Calculated properties

## tetragonal P42/nmc ZrO2 with Be substituting 3.12% of the cation sites and charge-compensating vacancies on 1.56% of the O sites, clamped to the polar phase's (001) plane at 0% biaxial strain, in its own lowest orientation, one quasi-random Zr31BeO63 cell
PBEsol results
remark: not checked against measurements; the tetragonal cell is distorted, and is tetragonal only on average
pseudocubic short-axis length: 5.060 Å
length of the middle pseudocubic axis: 5.069 Å
largest of the three pseudocubic cell lengths: 5.253 Å

## ZrO2:Lu (18.8 cat%) in the monoclinic P21/c phase with compensating V_O on 4.69% of sites, stress-free, one quasi-random Zr26Lu6O61 cell
r²SCAN results
remark: not checked against measurements; the monoclinic phase is strongly distorted
pseudocubic short-axis length: 5.204 Å
length of the middle pseudocubic axis: 5.206 Å
largest of the three pseudocubic cell lengths: 5.344 Å

## scandium- and tantalum-codoped Hf0.5Zr0.5O2, space group Pbcn (No. 60), cation-site fractions 3.12% Sc and 3.12% Ta, stress-free, one quasi-random Hf15Zr15ScTaO64 cell
PBEsol results
remark: not checked against measurements
pseudocubic short-axis length: 4.934 Å
length of the middle pseudocubic axis: 5.196 Å
largest of the three pseudocubic cell lengths: 5.695 Å

## antipolar orthorhombic Pbca ZrO2 with an yttrium cation fraction of 6.25% and a compensating oxygen-vacancy concentration of 1.56% of O sites, clamped to the polar phase's (001) plane at 0% biaxial strain, in its own lowest orientation, one quasi-random Zr30Y2O63 cell
r2SCAN+rVV10 results
remark: not checked against measurements
pseudocubic short-axis length: 5.057 Å
length of the middle pseudocubic axis: 5.076 Å
largest of the three pseudocubic cell lengths: 5.281 Å

## HfO2 with the monoclinic P21/c structure and 6.25% cationic substitution by Si, clamped to the polar phase's (111) plane at -2% biaxial strain, in its own lowest orientation, one quasi-random Hf30Si2O64 cell
r²SCAN results
remark: not checked against measurements; the monoclinic phase is strongly distorted
pseudocubic short-axis length: 5.005 Å
length of the middle pseudocubic axis: 5.139 Å
largest of the three pseudocubic cell lengths: 5.362 Å

## tetragonal (P42/nmc) HfO2 with Sc on 6.25% of the cation sites and Nb on 6.25% of the cation sites, stress-free, one quasi-random Hf28Sc2Nb2O64 cell
HSE06 results
remark: not checked against measurements; the tetragonal cell is distorted, and is tetragonal only on average
pseudocubic short-axis length: 5.064 Å
length of the middle pseudocubic axis: 5.093 Å
largest of the three pseudocubic cell lengths: 5.238 Å

## tetragonal P42/nmc HfO2 co-doped with La on 12.5% of cation sites and F on 6.25% of anion sites, stress-free, one quasi-random Hf28La4O60F4 cell
r2SCAN+rVV10 results
remark: not checked against measurements; the tetragonal cell is distorted, and is tetragonal only on average
pseudocubic short-axis length: 5.167 Å
length of the middle pseudocubic axis: 5.176 Å
largest of the three pseudocubic cell lengths: 5.192 Å

## Al/P co-doped tetragonal Hf0.5Zr0.5O2 (P42/nmc) with 9.38% Al and 9.38% P on the cation sites, stress-free, one quasi-random Hf13Zr13Al3P3O64 cell
PBEsol results
remark: not checked against measurements; the tetragonal cell is distorted, and is tetragonal only on average
pseudocubic short-axis length: 4.963 Å
length of the middle pseudocubic axis: 5.089 Å
largest of the three pseudocubic cell lengths: 5.162 Å